Computed values

According to DD-RSH-CAM, a phosphorus interstitial (P_i) in cubic calcium fluoride (remark: the guest may have taken a host atom's site; this charge state isn't settled) has a closest phosphorus–calcium distance, charge state -2 of 2.60 Å.